* a shorted capacitor of polar (Pca21) Hf0.5Zr0.5O2 (111) between Ru(0001) electrodes, 6 cation planes thick, ordered alloy, hcp Ru strained to fit the film, abrupt single-domain model, polarization counted from cubic fluorite, with 1/4 O added for each outermost cation at its top interface, polarized away from the top interface, at the interface that the polarization points toward: r2SCAN+rVV10 (remark: not checked against measurements) areal density of contacts between oxygen in the film and ruthenium in the electrode 6.6 per nm², shortest O(film)–Ru(electrode) distance 2.04 Å, average O(film)–Ru(electrode) contact distance 2.09 Å, areal density of contacts between zirconium in the film and ruthenium in the electrode 17.7 per nm², shortest Zr(film)–Ru(electrode) distance 2.95 Å, average Zr(film)–Ru(electrode) contact distance 3.40 Å
* bare anatase TiO2(101), ordered monolayer of the alcohol C18H38O (R-OH → RO* + H*, R = octadecyl, H* on a surface anion), 5.17 molecules per nm², 2 per cell: optB88-vdW on rev-vdW-DF2 geometries (remark: this kind of calculation missed its lab check; such changes were mostly too negative; protons moved, so the layer isn't quite the equation's product) work function change upon coating (vacuum level shift, no band bending) -1.77 eV
* monoclinic HfO2 (P21/c), Pb on Hf's site, net spin 1 μB at charge +1 and 0 μB at charge 0: HISS + one-dimensional multiphonon theory with HSE06 coupling (remark: the host also self-traps holes; from an extrapolated curve; near or past the s-wave limit, so it only shows fast capture; such values missed their lab check badly, and real capture can be far faster) direct MPE hole capture cross section at room temperature (initial charge 0) 1.2e-14 cm²
* unsupported 6-cation-layer Hf0.5Zr0.5O2 (010) slab cleaved from the monoclinic P21/c phase, cations ordered in alternating Hf and Zr planes, 1 HCl per surface, in-plane cell area 27 Å²: r2SCAN+rVV10 (remark: not checked against measurements) surface stress along the 5.11 Å cell edge (tensile positive) -0.67 N/m, τ⊥ (surface stress normal to the 5.11 Å cell edge, tension positive) 0.54 N/m, magnitude of the surface stress fxy (x along the 5.11 Å cell edge) 2.15 N/m
* Cl-transfer step from adsorbed SiCl(CH3)2 to the Cu(111) surface, SiCl(CH3)2* → Si(CH3)2* + Cl*: RPBE//rev-vdW-DF2 activation energy (Ea) relative to the adsorbed reactant state 0.40 eV
* overlayer of Al2O3 on (001)-oriented In0.5Ga0.5As terminated by cations, O atom (bonded to 3 Al at 1.78 to 1.91 Å; 2.8 Å from the defect's centre; 4.1 Å into the amorphous Al2O3 from the interface) at an O vacancy (charge +2; 5.8 Å into the amorphous Al2O3 from the interface) in a stack: r2SCAN ΔSCF on HSE06 geometries (remark: atoms' shifts narrowly missed their lab check; one small model of the interface; the alloy is an ordered stand-in; atoms move off their sites) O 1s core-level shift relative to the same atom in the defect-free structure 0.20 eV
* gas-phase reaction TiCp(OMe)3 + H2O → Ti(OH)(OMe)3 + CpH: r2SCAN-D4//PBE0-D3(BJ) (remark: not checked against measurements) reaction enthalpy change, ΔH_rxn (298 K) 8.7 kJ/mol
* GaAs (F-43m) with Be on 1.56% of the Ga sites (3.4×10²⁰ cm⁻³), periodic array of neutral dopants, at the undoped r2SCAN lattice, no spin-orbit coupling: DFT-r2SCAN (remark: not checked against measurements) root-mean-square matrix element for hole scattering by dopants, multiplied by the cell volume, at wavevector transfer 0.48 Å⁻¹ and 0.20 eV from the band edge 22 eV Å³
* RhO(CH2CHCH2)* on Rh(111): RPBE//rev-vdW-DF2 (remark: the same calculation in rev-vdW-DF2 missed its lab check) formation energy ΔEf with respect to solid rhodium and gaseous CH4, H2O and H2 4.49 eV
* aq. reaction yielding SiH3(NH2) + Si(OH)(OSiH3)2(OP(O)(OH)2) from H3PO4 + Si(OH)(OSiH3)2(NHSiH3), pure water as a continuum only, non-dissociated solutes at 1 mol/L: ωB97M-V/SMD//B3LYP-D4 (remark: checked against only a few measurements) Gibbs free energy of reaction at 25 °C -32.0 kJ/mol, electronic reaction energy ΔE -37.1 kJ/mol
* Ge-I, substitutional oxygen, charge state -1, 1 unpaired electron, off-center O, resembling a vacancy-interstitial pair, phonon-carrier scattering neglected, defect concentration 1×10²⁰ cm⁻³: r2SCAN + T-matrix and Boltzmann transport (remark: this method missed its lab check on dopants that give free carriers; leaves out scattering by the defect's spin or reorientation; rough, as an atom is too loosely held to be harmonic) phonon thermal conductivity at 200 K 28.7 W/mK, phonon thermal conductivity at 400 K 18.6 W/mK, phonon thermal conductivity at 600 K 14.1 W/mK
* fluorinated rutile SnO2(110), with 9.3 F per nm², top Sn atom (originally bonded to 5 O and 1 F) carrying 3 CH3 (the surface has 3 F fewer), 1.29 nm² cell: r2SCAN+rVV10 (remark: a state may be metastable; sensitive to the slab's thickness) Sn Bader charge 1.74 e, total net charge on the ligands (Bader) -0.92 e, displacement of the Sn atom toward the vacuum 3.26 Å, shortest bond length between the Sn atom and the surface 2.10 Å, CN of Sn to the surface (remaining bonds, excluding ligands) 1
* Br⁻ + Fe(CO)4⁺ ion-pair channel of gas-phase FeBr(CO)4 under electron impact: r2SCAN-D4//ωB97X-D3(BJ) (remark: not checked against measurements; a ground state's spin is unsure) thermodynamic threshold energy at 0 K 7.08 eV
* alpha-Al2O3 (R-3c, no. 167), germanium on the aluminum site, charge -2, spin 1/2, about C3 symmetry, nucleus: O with 3 Al at 1.80 to 1.88 Å and 1 Ge at 2.05 Å, 2.05 Å from the atom with the most spin, mean of 3 alike: DD-PBE0 on HSE06 geometries (remark: this charge is never the stable one) isotropic ¹⁷O HFCC 9.36 MHz, axial component of the ¹⁷O hyperfine tensor, (A∥ − A_iso)/2 -3.53 MHz, ¹⁷O nuclear quadrupole coupling e²Qq/h -2.49 MHz, net unpaired spin inside the atomic Voronoi polyhedron 0.022 electrons
* AlRu (Pm-3m, no. 221), [001] step on the (110) surface, unreconstructed single-layer step, vicinal (210) surface, terrace width 6.3 Å, second most stable edge termination in PBEsol at mid-range chemical potentials, lowest-coordinated atom Ru (CN 8), deficit of 0.5 Al atoms per period relative to bulk and terraces, for the Al atom with CN 10 (cutoff 3.09 Å): DFT-PBEsol outward relaxation perpendicular to the vicinal surface relative to the bulk-terminated position -0.05 Å, average bond length change relative to bulk 0.4 %
* SiH2 bound to the Si-terminated (210) face of HfSi (unit cell with b < c < a): rev-vdW-DF2 (remark: this method missed its lab check) formation energy referenced to gas-phase SiH4 and H2 -0.74 eV